First-principles data

According to RPBE//r²SCAN+rVV10, the etch step (*Ge)GeCl3 + *Ge-Cl → *Ge-*Ge + GeCl4(g), where the two that stay were already bonded before the step (GeCl4 leaving, with a neighbour's Cl; once the site has reacted with 2 HCl) on Ge(100)-(2×1) passivated with one Cl per dimer atom (two per dimer) (1.28 nm² cell) (remark: not checked against measurements; includes the strain of a crowded layer) has a surface reaction energy before product desorption of -0.30 eV.
At the r²SCAN ΔSCF on r²SCAN+rVV10 geometries level, an O atom (bonded to C and Si; O-C 1.41 Å, O-Si 1.69 Å) of intact adsorbed Si(OEt)4 on bare a-InGaZnO4 surface (coverage 0.86 per nm²) (remark: not checked against measurements; one small patch, and a learned potential made the glass; at best metastable, as a reacted form is lower) shows an O 1s binding energy minus that of O attached to C and Si in gas-phase Si(OC2H5)4 of -0.47 eV, an initial-state part of the O 1s shift (relative to O bonded to C and Si in gaseous Si(OEt)4) of 0.52 eV and a final-state (screening) part of the O 1s shift (relative to O bonded to C and Si in gaseous Si(OEt)4) of -0.99 eV.
At the r²SCAN+rVV10 level, interstitial Al in wurtzite CdSe (space group P63mc) (remark: the guest may have taken a host atom's site; this charge state isn't settled) shows a minimum Al–Se interatomic distance in charge state +3 of 2.39 Å and a minimum Al–Se interatomic distance in charge state +1 of 2.41 Å.
According to r²SCAN ΔSCF, an O atom (of a hydroxyl; neighbours Zn at 2.06 Å (which has 4 O), Zn at 2.21 Å (4 O), Zn at 2.30 Å (5 O); H at 0.973 Å; 0.97 Å from the defect) at interstitial H (charge +1; as a hydroxyl; nearest metals Zn at 2.5 Å, Zn at 2.5 Å, Zn at 2.7 Å, Zn at 2.9 Å and Zn at 3.2 Å) in amorphous Ga-Zn mixed oxide with a molar Ga-to-Zn ratio of 1:2 (remark: a learned potential made the glass; includes a lasting rearrangement of the glass; without the cell's charged background, about 0.2 eV higher per unit of positive charge) has an O 1s chemical shift in binding energy, referenced to the average of all O sites in the defect-free film of 1.02 eV.
According to LC-ωPBE + transition-state theory with a kT/h prefactor, an As dangling bond (backed by two Ga and one As) near the interface of Al2O3 on As-terminated GaAs(001) (1.2 Å into the GaAs from interface 1, the upper As-terminated (001) face of GaAs against Al2O3, total charge 0, reaction: As• + H2 → As-H + H) (remark: one path at one site in one model; the dangling bond's spin starts on another atom; a route with other bond changes is lower; the released atom ends up bonded, not free; not checked against measurements) has a lg(kf/s⁻¹), ZPE-corrected, at 125 °C of 4.5, a lg(kf/s⁻¹), ZPE-corrected, at 400 °C of 8.2, a log10 kr (s⁻¹, ZPE-corrected, T = 125 °C) of 2.5 and a log10 kr (s⁻¹, ZPE-corrected, T = 400 °C) of 7.0.
According to r2SCAN, the polar Pca2₁ phase of ZrO2 with 6.25 cat.% Ge ((111) film at -1% biaxial strain, one quasi-random Zr30Ge2O64 cell, uniform polarization reversal with the polar and spacer layers swapping roles) (remark: not checked against measurements) has a polarisation switching barrier of 12.6 meV per formula unit, a ΔE(reversed − initial), same dopant site occupancy of 0.0 meV per formula unit and a spontaneous polarisation along c, taken as half the switched charge of 42.3 μC/cm2.
At the r²SCAN+rVV10//rev-vdW-DF2 level, H2O* → OH* + H* on ethylbenzene-precovered Ru(0001) (1.3 molecules/nm²) (1.59 nm² cell, PhEt: ethylbenzene) (remark: the same calculation in rev-vdW-DF2 missed its lab check on clean surfaces' barriers; any barrier to entering the layer is left out) shows a saddle-point energy with respect to the gaseous reactant of -0.04 eV.
At the rev-vdW-DF2 level, the reaction cyclo[C(CH2CH3)(SiH3)CHCHCHCH]* → (EtCp)* + SiH3* on Ni-terminated δ-Ni2Si(100) (axes b < a < c) (remark: not checked against measurements) shows an energy of reaction with all species adsorbed separately of -0.63 eV.
At the r2SCAN level, monolayer Ga2Se3 in the α-In2Se3 structure (relaxed from a polar start, fourfold metal below and sixfold above) (remark: not checked against measurements) shows an a-axis lattice constant of 3.793 Å, a thickness between the outermost atomic planes of 6.28 Å, a height of the middle anion above the metals' mean of 0.362 Å, an out-of-plane dipole moment per unit area P_2D (positive upward) of -11.20 pC/m and a vacuum-to-vacuum electrostatic potential step (top minus bottom) of -1.265 V.
At the detailed balance with unit sticking on rev-vdW-DF2 level, adsorbed CH4 on Al/Ni-terminated NiAl(110) (remark: this method missed its lab check on binding energies) shows a log10 k_des (s⁻¹) at 200 °C of 11.7, a log10 k_des (s⁻¹) at 300 °C of 11.7 and a log10 k_des (s⁻¹) at 400 °C of 11.7.
According to r2SCAN, an O atom (bonded to 2 In and 2 Zn; 3.91 Å from the defect) at an O vacancy holding one H (charge -1; as H on metal; the missing O was bonded to 2 In and 2 Ga; nearest metals In at 1.5 Å, Zn at 1.7 Å, In at 2.3 Å, Ga at 2.8 Å and Ga at 3.7 Å) in In-Ga-Zn oxide (amorphous, 4:2:3 metal atomic ratio) (remark: such values missed their lab check; a learned potential made the glass; metals trap two of the electrons, and in HSE06 such forms are almost never as stable as charge +1) has a ¹⁷O quadrupolar coupling constant C_Q of 2.61 MHz and a ηQ of 0.34.
At the r2SCAN level, the H_i defect in ordered Hf0.5Zr0.5O2 (space group No. 7) (polar orthorhombic phase, Hf and Zr in alternate (001) planes, charge -1) (remark: such values missed their lab check) shows an initial-state O 1s BE shift vs. pristine bulk (one atom, 2.6 Å from defect center) of -0.11 eV, an initial-state O 1s BE shift vs. pristine bulk (one atom, 2.9 Å from defect center) of 0.00 eV, an initial-state O 1s BE shift vs. pristine bulk (one atom, 3.6 Å from defect center) of -0.13 eV, an initial-state O 1s BE shift vs. pristine bulk (one atom, 3.7 Å from defect center) of -0.25 eV, an initial-state O 1s BE shift vs. pristine bulk (one atom, 3.8 Å from defect center) of -0.22 eV and an initial-state O 1s BE shift vs. pristine bulk (one atom, 4.0 Å from defect center) of -0.25 eV.
According to PBE0-D3(BJ)//ωB97X-D3(BJ), the gas-phase dissociative ionization e⁻ + GeH3(OMe) → GeH3⁺ + OCH3 + 2 e⁻ (remark: not checked against measurements) has a reaction threshold energy from thermochemistry at 0 K of 11.50 eV.
According to PBEsol, W migration by the vacancy mechanism in Cu (space group Fm-3m) (path: the lowest for long-range travel, on Cu's site, paired with a vacancy of Cu) (remark: a rival form or path lies close; this method missed its lab check) has a lowest principal value of the elastic dipole difference, saddle point minus orientation-averaged ground state (positive = expansive) of -6.8 eV, an intermediate principal value of the saddle-point elastic dipole tensor relative to the orientation-averaged ground state (positive = expansive) of -1.4 eV and a max. principal value of the migration dipole tensor, transition state minus orientational average of the ground state (> 0 for expansion) of 4.7 eV.
According to r²SCAN+rVV10, AlMeCl2 adsorbed on bare Si(100), with buckled dimers (p(2×2)) (coverage 0.85 per nm², intact) (remark: at best metastable, as a reacted form is lower in r2SCAN+rVV10) has a surface deformation energy of 0.57 eV, an adsorbate deformation energy of 1.62 eV, an interaction energy between the deformed adsorbate and the deformed surface of -4.36 eV and a nonlocal dispersion contribution to the adsorption energy of -0.30 eV.
According to r²SCAN+rVV10, tetragonal P42/nmc ZrO2 with Al substituting 12.5% of the cation sites and F substituting 6.25% of the anion sites (stress-free, one quasi-random Zr28Al4O60F4 cell) (remark: this method missed its lab check; the polar phase is strongly distorted; a more distorted form of the stress-free polar phase is lower) has a ΔE relative to the polar Pca2_1 phase of -32.8 meV per formula unit.
According to r2SCAN, the coincidence interface of Ru(0001) with Si-terminated 3C-SiC(111) (matched at 4:3 surface cells, rotated by 30°, SiC strained by 1.4% and 1.4%) (remark: not checked against measurements; an idealized interface) has a work of separation for cleavage within the Ru, with its interfacial layer left attached of 5.15 J/m^2.
At the PBE0-D3(BJ)/SMD//B3LYP-D4 with 12 explicit outer waters level, the reaction [Hf(OH)(H2O)7]³⁺ ⇌ [Hf(OH)2(H2O)6]²⁺ + H⁺ in aqueous solution (remark: the same calculation in ωB97M-V/SMD missed its lab check; the method's mean absolute error on like measurements is 2.2 log units) shows an acidity constant pK_a at 25 °C of 0.6.
According to r²SCAN+rVV10, the reaction ZrI2* + F* + SiI4(g) → ZrI3* + SiFI3(g) at a top Zr atom (originally bonded to 6 F) on β-ZrF4(100) (1.54 nm² cell) (remark: not checked against measurements) has a reaction energy of the ligand's uptake of 0.77 eV.
At the LC-ωPBE-D3(BJ)/SMD//B3LYP-D4 level, the aqueous oxidation of the Ge-Si bond of Ge(SiH3)(OH)2-SiH3 (a cluster model of SiGe) by H2O2 with H3O⁺ (3 further explicit waters, etchant at 1 mol/L, its parts already together, multistep oxidation) (remark: this method missed its lab check; the change with temperature is unreliable; ωB97M-V's barriers for Ge and SiGe are far above those from measured etch rates) shows a log10 k (Eyring, per bond, k in s⁻¹, 80 °C, 1 M preassociated etchant) of -3.8.
At the r²SCAN+rVV10 level, the reaction C-H* + RuO4 → C-(RuO4·H)* at a full inhibitor layer of butyltrihydroxysilane (bound by Si(nBu)(OH)3 → SiC4H11O3* + H*; 2.8 per nm²) on methylated amorphous SiO2 with 2.8 × 10¹⁴ Si-CH3/cm² and 1.4 × 10¹⁴ OH/cm² (SiOCH model) (1.45 nm² cell) (remark: not checked against measurements; an unconfirmed saddle; one patch of a glass that a learned potential made; the slab may have a lower form) shows a TS energy relative to separated reactants of 1.03 eV, an activation barrier relative to the adsorbed state of 1.55 eV and a shift of the transition-state energy by the inhibitor, inhibited less uninhibited surface, each at its best site of 0.25 eV.
According to r2SCAN, a nearest-neighbor P_Si–H_i pair in 4H-silicon carbide (space group No. 186) (4H polytype, charge 0, Cs symmetry) has a H-P bond distance at the defect site of 1.587 Å and a total spin magnetic moment of 0 μB.
According to HSE06, the Mo_i defect in ordered Ga0.125Al0.875N (space group No. 8) (an ordered alloy, with the pure elements as reservoirs) (remark: a lower state may be missing; the guest may have taken a host atom's site; an unsure finite-size correction; a hybrid suits this metal reservoir poorly; not checked against measurements) has a formation energy (charge +5, Fermi level at VBM) of 0.24 eV.
At the r²SCAN + a Boltzmann size-effect model level, CaAg2Ge2 (space group I4/mmm) ((001) top surface, current in that plane and perpendicular to [100], single crystal with fully diffuse surfaces) (remark: not checked against measurements; its bulk resistivity comes from a calculation that missed its lab check) shows a resistivity of a 5 nm wide square wire at 295 K of 50.5 μΩ-cm, a resistivity of a 10 nm wide square wire at 295 K of 31.9 μΩ-cm and a resistivity of a 20 nm wide square wire at 295 K of 22.5 μΩ-cm.